{"formula": "orthorhombic Sr2Ni5Zn5", "sg": "Pmmm, #47", "xc": "r²SCAN", "energy of formation [eV/atom]": -0.20}
{"formula": "monoclinic Hf2IrGe(111) surface", "sg": "P21/m, #11", "xc": "r²SCAN", "work function [eV]": 4.25}
{"formula": "cubic Laves phase lanthanum dialuminide", "sg": "Fd-3m, #227", "xc": "r2SCAN+rVV10", "shear modulus [GPa]": 49, "Young's modulus [GPa]": 120}
{"formula": "hexagonal SmCuAl", "sg": "P-62m, #189", "xc": "r²SCAN", "remark": "4f levels left out", "calculated band gap [eV]": 0.00}
{"formula": "CuAu-ordered GaAlAs2(100) surface", "sg": "P-4m2, #115", "xc": "r2SCAN+rVV10", "surface energy [J/m2]": 0.92}
{"formula": "hexagonal GaHf3N2", "sg": "P63/mmc, #194", "xc": "r²SCAN", "net moment [μB/atom]": 0.00}
{"formula": "VReO4", "sg": "Cmmm", "case": "double counting: following, bands: r2scan, kelvin: 600, wavelength: 633", "xc": "r2SCAN+DMFT at 600 K with no U on the anions, paramagnetic, from the conductivity under 0.5 eV", "plasma energy of the conductivity under 0.5 eV by DMFT [eV]": 4.15}
{"formula": "orthorhombic Bi2SnO5", "sg": "Pnma, #62", "xc": "HSE06", "calculated band gap [eV]": 2.40}
{"formula": "Al2Te3", "sg": "Cc", "xc": "HSE06", "lattice thermal conductivity in its best direction at 300 K by the Boltzmann equation in HSE06 [W/(m K)]": 3.70, "rise in the lattice thermal conductivity in HSE06 at 300 K with one isotope of each element [%]": 2.11}
{"formula": "Ge(TeO3)2", "sg": "P21/c", "xc": "r2SCANh", "calculated band gap [eV]": 5.34}
{"formula": "triclinic Ba9Ca3La4Fe8O30", "sg": "P1, #1", "xc": "r2SCAN+U, with HSE06's ε∞", "static permittivity": 24.3}
{"formula": "orthorhombic Cu3TeSe4", "sg": "Cmmm, #65", "xc": "r2SCAN+rVV10", "volume [Å³/atom]": 18.8}
{"formula": "tetragonal Hf4GaSi", "sg": "P4/mcc, #124", "xc": "GGA-PBEsol", "logarithmic mean energy of the phonons that couple [meV]": 14.2, "London penetration depth without defects [nm]": 66, "coherence length without defects [nm]": 3281, "product of λ and the phonons' mean square energy [meV²]": 107}
{"formula": "triclinic CuGeF6", "sg": "P-1, #2", "xc": "r²SCAN", "free path beyond which half of the heat is carried at 300 K by the Boltzmann equation in r2SCAN [nm]": 13.7, "share of the heat-carrying phonons' scattering that is by four-phonon collisions at 300 K by the Boltzmann equation in r2SCAN [%]": 11.9}
{"formula": "monoclinic Ga2Si2O7", "sg": "P21/c, #14", "xc": "HSE06", "calculated least direct gap [eV]": 5.92, "calculated band gap with spin-orbit coupling [eV]": 5.89}
{"formula": "monoclinic Th6N5(11-1) surface", "sg": "C2/m, #12", "xc": "r²SCAN", "work function [eV]": 2.78}